{"formula": "wurtzite AlN", "case": "complex formed by a boron substitutional on aluminum and a vacant aluminum site, charge -1, spin 1, about C1 symmetry, nucleus: Al with 4 N at 1.87 to 1.93 Å, 4.72 Å from the atom with the most spin", "xc": "DD-PBE0 on HSE06 geometries", "aluminum-27 nuclear quadrupole coupling eQV_zz/h [MHz]": 6.29, "atomic spin population (Voronoi partitioning) [electrons]": -0.002}
{"formula": "alpha-Al2O3", "case": "complex formed by a gallium substitutional on aluminum and a nitrogen substitutional on oxygen, charge 0, spin 1/2, about C1 symmetry, nucleus: Al with 5 O at 1.84 to 2.02 Å and 1 N at 2.01 Å, 2.01 Å from the atom with the most spin", "xc": "HSE06", "aluminum-27 nuclear quadrupole coupling eQV_zz/h [MHz]": -3.57, "quadrupole asymmetry parameter": 0.77, "atomic spin population (Voronoi partitioning) [electrons]": 0.013, "s-orbital spin population in the atom's PAW sphere [electrons]": 0.001, "p-projected spin magnetization within the atom's PAW sphere [electrons]": 0.004, "d-orbital spin population in the atom's PAW sphere [electrons]": 0.004}